Relaxed structures from a DFT study of C on As's site at the Al core of the 30° Shockley partial in AlAs (F-43m)

They can include metastable forms and reference structures, such as a clean host or a free molecule. Learned potentials proposed many of the starting structures, and made any amorphous part.

The defect in the perfect supercell (Al288As287C, charge -1), relaxed in r2SCAN:
576
Lattice="20.8685 -19.675 0 20.8685 19.675 0 0 0 16.0646" pbc="T T T"
As 16.23 -13.946 -0.002
As 23.186 -13.938 -0.001
Al 18.546 -13.123 -0.001
As 11.594 -10.662 0
As 18.55 -10.661 -0.001
Al 13.913 -9.841 0
Al 20.869 -9.838 -0.001
As 13.913 -7.379 0
As 20.871 -7.378 0
Al 9.274 -6.56 0
Al 16.232 -6.558 0
Al 23.193 -6.558 0
As 9.273 -4.099 0
As 16.234 -4.097 0
As 23.199 -4.098 0.001
Al 4.626 -3.281 -0.001
Al 11.592 -3.277 0
Al 18.555 -3.276 0
As 4.632 -0.82 -0.001
As 11.592 -0.817 0
As 18.552 -0.816 0
As 25.515 -0.822 -0.002
Al 6.951 0.003 -0.001
Al 13.912 0.006 -0.001
Al 20.874 0.001 0
As 6.955 2.463 -0.001
As 13.911 2.466 -0.001
As 20.87 2.461 0
As 27.831 2.451 -0.001
Al 16.229 3.292 0
Al 23.192 3.277 0
Al 30.155 3.261 -0.002
As 23.188 5.738 0
As 30.147 5.726 0
Al 18.548 6.567 -0.001
Al 25.509 6.554 0
Al 32.464 6.551 0
As 25.506 9.015 0
Al 20.863 9.84 0
Al 27.826 9.832 0
As 27.824 12.293 0
Al 16.198 13.138 0.003
Al 23.178 13.116 -0.002
As 33.603 -4.087 1.908
Al 19.702 -16.401 2.007
As 19.709 -13.939 2.007
As 26.665 -13.935 2.007
Al 15.071 -13.125 2.006
Al 22.027 -13.117 2.007
As 15.072 -10.662 2.007
As 22.031 -10.656 2.007
As 28.987 -10.652 2.006
Al 10.435 -9.842 2.008
Al 17.391 -9.84 2.007
Al 24.352 -9.834 2.006
Al 31.305 -9.818 2.004
As 10.434 -7.38 2.008
As 17.392 -7.378 2.008
As 24.356 -7.375 2.006
As 31.311 -7.366 1.996
Al 12.753 -6.558 2.008
Al 19.712 -6.557 2.008
Al 26.68 -6.555 2.002
Al 33.638 -6.536 1.988
As 5.79 -4.101 2.007
As 12.753 -4.098 2.008
As 19.716 -4.096 2.009
As 26.713 -4.097 1.991
Al 8.11 -3.279 2.008
Al 15.073 -3.276 2.008
Al 22.039 -3.28 2.009
Al 29.056 -3.29 1.963
Al 35.923 -3.305 1.988
As 1.147 -0.822 2.004
As 8.112 -0.818 2.007
As 15.072 -0.816 2.008
As 22.034 -0.82 2.009
As 29.001 -0.832 1.997
As 35.931 -0.834 1.996
Al 31.338 -0.065 1.963
Al 3.466 -0.003 2.006
Al 10.431 0.005 2.007
Al 17.392 0.006 2.008
Al 24.358 -0.004 2.006
Al 38.241 -0.011 2.005
As 31.317 2.413 1.993
As 3.473 2.457 2.006
As 10.433 2.465 2.006
As 17.389 2.466 2.008
As 24.351 2.457 2.008
As 38.255 2.452 2.007
Al 5.792 3.281 2.007
Al 12.751 3.291 2.006
Al 19.711 3.283 2.008
Al 26.674 3.271 2.006
Al 33.624 3.262 2.002
As 19.708 5.742 2.007
As 26.668 5.733 2.008
As 33.622 5.727 2.007
As 12.75 5.751 2.004
Al 28.989 6.548 2.008
Al 8.115 6.566 2.007
Al 15.063 6.591 1.997
Al 22.028 6.559 2.008
As 22.026 9.018 2.008
As 28.986 9.01 2.009
As 15.054 9.055 1.984
Al 17.38 9.85 2.004
Al 24.345 9.836 2.008
As 17.379 12.304 2.002
As 24.343 12.296 2.007
Al 19.694 13.121 2.003
Al 26.662 13.113 2.008
As 19.668 15.58 1.984
Al 21.994 16.393 1.997
As 20.865 -17.217 4.015
Al 23.182 -16.397 4.015
As 16.232 -13.94 4.016
As 23.186 -13.937 4.016
Al 18.549 -13.119 4.015
Al 25.505 -13.115 4.015
As 11.595 -10.664 4.016
As 18.552 -10.658 4.016
As 25.508 -10.656 4.015
Al 13.913 -9.841 4.016
Al 20.872 -9.836 4.015
Al 27.828 -9.834 4.014
As 13.913 -7.38 4.016
As 20.874 -7.376 4.016
As 27.832 -7.376 4.013
Al 9.273 -6.56 4.016
Al 16.233 -6.558 4.016
Al 23.197 -6.557 4.015
Al 30.156 -6.559 4.006
As 9.27 -4.099 4.017
As 16.235 -4.096 4.017
As 23.211 -4.097 4.012
As 30.158 -4.102 4.007
As 37.087 -4.098 4.011
Al 4.622 -3.281 4.013
Al 11.59 -3.277 4.016
Al 18.557 -3.276 4.018
Al 25.541 -3.284 4.002
Al 32.481 -3.293 3.964
As 4.63 -0.821 4.015
As 11.591 -0.817 4.016
As 18.552 -0.815 4.017
As 25.52 -0.824 4.012
As 32.47 -0.834 4.008
As 39.411 -0.822 4.014
Al 6.949 0 4.015
Al 13.911 0.007 4.015
Al 20.875 0.001 4.017
Al 27.845 -0.014 4.008
Al 34.786 -0.014 4.006
Al 41.727 -0.003 4.014
As 27.834 2.448 4.013
As 6.952 2.46 4.015
As 13.91 2.467 4.014
As 20.871 2.461 4.017
As 34.782 2.45 4.014
Al 30.161 3.248 4.005
Al 9.271 3.284 4.015
Al 16.227 3.295 4.013
Al 23.193 3.277 4.017
Al 37.098 3.273 4.015
As 9.273 5.742 4.015
As 23.188 5.737 4.017
As 30.151 5.716 4.011
As 16.222 5.756 4.008
Al 32.465 6.548 4.015
Al 11.592 6.569 4.014
Al 18.546 6.565 4.014
Al 25.509 6.553 4.017
As 11.592 9.025 4.013
As 18.543 9.023 4.013
As 25.505 9.014 4.017
Al 20.861 9.842 4.014
Al 27.826 9.83 4.017
Al 13.91 9.853 4.011
As 13.906 12.307 4.011
As 20.86 12.301 4.012
As 27.823 12.292 4.017
Al 16.225 13.12 4.015
Al 23.178 13.117 4.014
As 23.168 15.577 4.007
Al 18.534 16.392 4.012
Al 19.705 -16.399 6.024
As 19.709 -13.938 6.024
As 26.664 -13.935 6.024
Al 15.072 -13.122 6.024
Al 22.027 -13.117 6.024
As 15.074 -10.66 6.024
As 22.03 -10.656 6.024
As 28.985 -10.654 6.024
Al 17.392 -9.838 6.024
Al 24.35 -9.835 6.024
Al 31.305 -9.83 6.024
As 10.434 -7.382 6.024
As 17.394 -7.377 6.024
As 24.354 -7.376 6.024
As 31.304 -7.374 6.024
Al 12.753 -6.559 6.024
Al 19.715 -6.556 6.024
Al 26.677 -6.558 6.023
Al 33.624 -6.55 6.024
As 5.784 -4.1 6.024
As 12.752 -4.098 6.024
As 19.724 -4.095 6.024
As 26.684 -4.099 6.023
As 33.612 -4.093 6.025
Al 8.106 -3.279 6.024
Al 15.072 -3.275 6.024
Al 22.051 -3.28 6.025
Al 29.009 -3.286 6.024
Al 35.933 -3.286 6.025
As 1.152 -0.821 6.024
As 8.11 -0.819 6.024
As 15.071 -0.815 6.024
As 22.038 -0.82 6.024
As 28.995 -0.827 6.024
As 35.938 -0.824 6.024
Al 3.47 -0.002 6.024
Al 10.43 0.003 6.024
Al 17.39 0.01 6.024
Al 24.362 -0.007 6.024
Al 31.319 -0.021 6.024
Al 38.253 -0.007 6.024
As 31.311 2.442 6.025
As 3.475 2.459 6.024
As 10.431 2.462 6.024
As 17.386 2.472 6.024
As 24.355 2.454 6.024
As 38.257 2.456 6.024
Al 5.793 3.28 6.024
Al 12.75 3.287 6.024
Al 19.709 3.284 6.024
Al 26.678 3.268 6.024
Al 33.627 3.267 6.024
As 12.75 5.745 6.023
As 19.705 5.743 6.024
As 26.671 5.73 6.024
As 33.624 5.731 6.024
Al 28.994 6.538 6.024
Al 8.115 6.563 6.024
Al 15.068 6.571 6.024
Al 22.026 6.56 6.024
As 15.066 9.028 6.024
As 22.022 9.02 6.024
As 28.988 9.003 6.024
Al 17.386 9.843 6.024
Al 24.342 9.837 6.024
Al 31.304 9.831 6.024
As 17.386 12.299 6.025
As 24.34 12.297 6.024
Al 19.702 13.118 6.024
Al 26.66 13.114 6.024
As 19.698 15.577 6.024
Al 22.015 16.394 6.023
As 20.865 -17.218 8.032
Al 23.182 -16.397 8.033
As 16.232 -13.94 8.033
As 23.186 -13.937 8.032
Al 18.549 -13.119 8.033
Al 25.505 -13.115 8.033
As 11.595 -10.664 8.032
As 18.552 -10.658 8.033
As 25.508 -10.656 8.032
Al 13.913 -9.841 8.033
Al 20.872 -9.836 8.033
Al 27.828 -9.833 8.033
As 13.913 -7.38 8.032
As 20.874 -7.376 8.033
As 27.832 -7.376 8.033
Al 9.273 -6.56 8.032
Al 16.233 -6.558 8.032
Al 23.197 -6.557 8.034
Al 30.156 -6.559 8.041
As 9.271 -4.099 8.031
As 16.235 -4.096 8.031
As 23.211 -4.097 8.037
As 30.159 -4.102 8.04
As 37.087 -4.098 8.039
Al 4.622 -3.281 8.035
Al 11.59 -3.277 8.031
Al 18.557 -3.276 8.03
Al 25.54 -3.284 8.043
As 4.63 -0.821 8.033
As 11.591 -0.817 8.032
As 18.552 -0.815 8.031
As 25.52 -0.824 8.035
As 32.47 -0.834 8.041
As 39.411 -0.822 8.035
Al 6.949 0 8.033
Al 13.911 0.007 8.032
Al 20.875 0.001 8.031
Al 27.845 -0.014 8.039
Al 34.787 -0.014 8.042
Al 41.726 -0.004 8.033
As 27.834 2.448 8.035
As 6.953 2.46 8.033
As 13.91 2.467 8.033
As 20.871 2.461 8.031
As 34.782 2.45 8.034
Al 30.161 3.248 8.046
Al 9.271 3.284 8.033
Al 16.227 3.294 8.035
Al 23.193 3.277 8.031
Al 37.098 3.272 8.034
As 9.273 5.742 8.033
As 23.188 5.737 8.031
As 30.151 5.716 8.036
As 16.223 5.756 8.039
Al 32.465 6.548 8.034
Al 11.592 6.569 8.033
Al 18.546 6.566 8.034
Al 25.509 6.553 8.031
As 11.592 9.025 8.034
As 18.542 9.023 8.036
As 25.505 9.014 8.031
Al 20.861 9.841 8.034
Al 27.826 9.83 8.03
Al 13.909 9.854 8.036
As 13.906 12.309 8.038
As 20.86 12.301 8.036
As 27.823 12.292 8.031
Al 16.225 13.12 8.035
Al 23.178 13.117 8.033
As 23.168 15.577 8.039
Al 18.533 16.391 8.037
Al 32.482 -3.294 8.087
Al 19.702 -16.401 10.041
As 19.709 -13.939 10.041
As 26.665 -13.935 10.041
Al 15.071 -13.126 10.043
Al 22.027 -13.117 10.041
As 15.072 -10.663 10.041
As 22.032 -10.656 10.041
As 28.987 -10.652 10.041
Al 10.435 -9.842 10.04
Al 17.391 -9.84 10.041
Al 24.352 -9.834 10.042
Al 31.305 -9.818 10.043
As 10.434 -7.38 10.04
As 17.392 -7.378 10.04
As 24.356 -7.375 10.041
Al 12.753 -6.558 10.04
Al 19.712 -6.557 10.04
Al 26.68 -6.554 10.045
As 5.791 -4.101 10.04
As 12.753 -4.098 10.039
As 19.716 -4.096 10.039
Al 8.11 -3.279 10.04
Al 15.073 -3.276 10.039
Al 22.039 -3.28 10.04
As 1.147 -0.823 10.043
As 8.112 -0.818 10.041
As 15.072 -0.816 10.04
As 22.034 -0.819 10.04
Al 3.466 -0.003 10.042
Al 10.431 0.005 10.041
Al 17.392 0.006 10.04
Al 24.357 -0.004 10.041
Al 38.241 -0.011 10.044
As 3.473 2.457 10.041
As 10.433 2.465 10.041
As 17.389 2.466 10.04
As 24.351 2.457 10.039
As 38.255 2.452 10.042
Al 5.792 3.281 10.041
Al 12.751 3.292 10.041
Al 19.711 3.283 10.04
Al 26.674 3.271 10.041
Al 33.624 3.262 10.047
As 19.708 5.742 10.041
As 26.668 5.733 10.039
As 33.622 5.727 10.042
As 12.751 5.751 10.043
Al 28.99 6.548 10.039
Al 8.116 6.566 10.041
Al 15.063 6.592 10.049
Al 22.028 6.559 10.04
As 22.026 9.018 10.04
As 28.986 9.01 10.039
Al 24.345 9.836 10.04
Al 17.38 9.851 10.045
As 17.379 12.305 10.048
As 24.343 12.296 10.04
Al 19.694 13.121 10.044
Al 26.662 13.113 10.04
Al 21.994 16.392 10.049
As 31.311 -7.366 10.052
Al 33.638 -6.535 10.062
As 26.713 -4.096 10.054
As 33.603 -4.087 10.144
Al 29.057 -3.291 10.085
Al 35.923 -3.304 10.063
As 29.002 -0.832 10.05
As 35.931 -0.834 10.053
Al 31.339 -0.066 10.087
As 31.317 2.412 10.057
As 15.054 9.056 10.064
As 19.667 15.58 10.064
As 20.86 -17.223 12.05
Al 23.178 -16.399 12.049
As 23.186 -13.938 12.049
Al 18.546 -13.123 12.049
Al 25.506 -13.113 12.049
As 11.594 -10.662 12.048
As 18.55 -10.661 12.049
As 25.512 -10.655 12.05
Al 13.913 -9.841 12.048
Al 20.869 -9.838 12.048
As 13.913 -7.379 12.048
As 20.871 -7.378 12.048
Al 9.274 -6.56 12.048
Al 16.232 -6.558 12.048
Al 23.193 -6.558 12.048
As 9.273 -4.099 12.048
As 16.234 -4.097 12.048
As 23.199 -4.098 12.048
Al 4.626 -3.281 12.048
Al 11.592 -3.277 12.048
Al 18.555 -3.276 12.048
Al 25.525 -3.283 12.048
As 4.632 -0.82 12.049
As 11.592 -0.817 12.048
As 18.552 -0.816 12.048
As 25.515 -0.822 12.049
Al 6.951 0.003 12.049
Al 13.912 0.006 12.048
Al 20.874 0.001 12.048
As 6.955 2.463 12.049
As 13.911 2.466 12.048
As 20.871 2.461 12.048
As 27.83 2.451 12.049
Al 9.273 3.289 12.049
Al 16.229 3.292 12.048
Al 23.192 3.277 12.048
As 9.277 5.749 12.049
As 23.188 5.738 12.048
As 30.147 5.726 12.047
As 16.227 5.751 12.049
Al 18.548 6.567 12.049
Al 25.509 6.554 12.048
Al 32.464 6.551 12.048
As 18.545 9.024 12.05
As 25.506 9.015 12.048
Al 20.863 9.841 12.048
Al 27.826 9.832 12.048
As 20.861 12.299 12.05
As 27.824 12.293 12.048
Al 16.198 13.139 12.047
Al 23.178 13.116 12.049
As 23.174 15.576 12.049
As 16.23 -13.947 12.05
Al 27.833 -9.827 12.052
As 27.837 -7.372 12.05
Al 30.158 -6.538 12.074
As 30.252 -4.09 12.091
As 37.003 -4.089 12.119
As 32.489 -0.93 12.092
As 39.398 -0.83 12.053
Al 27.842 -0.012 12.057
Al 34.766 -0.026 12.075
Al 41.715 -0.009 12.051
As 34.779 2.442 12.052
Al 30.154 3.261 12.05
Al 37.092 3.264 12.053
Al 11.594 6.582 12.051
As 11.595 9.04 12.052
Al 13.893 9.917 12.076
As 13.869 12.382 12.118
Al 18.468 16.385 12.077
Al 32.673 -3.431 12.409
Al 19.685 -16.419 14.056
As 19.701 -13.953 14.056
As 26.675 -13.924 14.056
Al 15.071 -13.123 14.056
Al 22.02 -13.124 14.056
As 15.072 -10.661 14.056
As 22.027 -10.662 14.056
As 29.014 -10.623 14.056
Al 10.435 -9.842 14.056
Al 17.391 -9.839 14.056
Al 24.347 -9.839 14.056
Al 31.337 -9.762 14.056
As 10.434 -7.38 14.056
As 17.392 -7.378 14.056
As 24.35 -7.379 14.056
As 31.383 -7.297 14.056
Al 12.753 -6.559 14.056
Al 19.712 -6.557 14.056
Al 26.672 -6.558 14.056
Al 33.619 -6.117 14.057
As 5.791 -4.1 14.056
As 12.753 -4.098 14.056
As 19.715 -4.097 14.056
As 26.681 -4.1 14.055
C 33.619 -4.102 14.059
Al 35.52 -3.431 14.058
Al 8.11 -3.279 14.056
Al 15.073 -3.276 14.056
Al 22.039 -3.28 14.057
Al 29.017 -3.305 14.056
As 35.888 -0.929 14.057
As 1.151 -0.821 14.056
As 8.113 -0.818 14.056
As 15.072 -0.816 14.056
As 22.033 -0.82 14.056
As 29.003 -0.835 14.056
Al 38.196 -0.061 14.057
Al 3.469 0 14.056
Al 10.431 0.005 14.056
Al 17.392 0.007 14.056
Al 24.356 -0.004 14.056
Al 31.337 -0.026 14.057
As 31.309 2.441 14.056
As 38.236 2.416 14.057
As 3.477 2.462 14.056
As 10.433 2.465 14.056
As 17.389 2.467 14.056
As 24.351 2.457 14.056
Al 5.796 3.289 14.056
Al 12.751 3.291 14.056
Al 19.711 3.283 14.056
Al 26.673 3.272 14.056
Al 33.623 3.268 14.057
As 12.752 5.749 14.055
As 19.708 5.742 14.056
As 26.668 5.734 14.056
As 33.622 5.732 14.056
Al 28.989 6.547 14.056
Al 8.127 6.587 14.056
Al 15.067 6.582 14.055
Al 22.028 6.559 14.056
As 15.065 9.041 14.055
As 22.026 9.018 14.056
As 28.986 9.01 14.056
Al 24.345 9.836 14.056
Al 17.384 9.857 14.056
As 17.372 12.31 14.057
As 24.343 12.296 14.056
Al 19.689 13.116 14.056
Al 26.662 13.114 14.056
As 19.686 15.575 14.056
Al 22.004 16.394 14.055
Al 32.671 -3.431 15.709
Al 30.158 -6.538 16.039
As 30.251 -4.09 16.023
As 37.005 -4.089 15.997
As 32.489 -0.929 16.023
Al 34.766 -0.025 16.039
Al 13.893 9.915 16.035
As 13.869 12.38 15.996
Al 18.469 16.386 16.036
As 20.86 -17.222 16.062
Al 23.178 -16.399 16.063
Al 25.506 -13.114 16.063
As 25.512 -10.655 16.063
Al 27.833 -9.828 16.06
As 27.837 -7.373 16.061
Al 25.525 -3.283 16.061
As 39.398 -0.83 16.06
Al 27.842 -0.013 16.055
Al 41.715 -0.009 16.06
As 34.779 2.442 16.062
Al 9.273 3.289 16.063
Al 37.093 3.264 16.061
As 9.277 5.749 16.063
As 16.227 5.751 16.062
Al 11.594 6.581 16.06
As 11.595 9.039 16.06
As 18.545 9.024 16.063
As 20.861 12.299 16.062
As 23.174 15.576 16.061
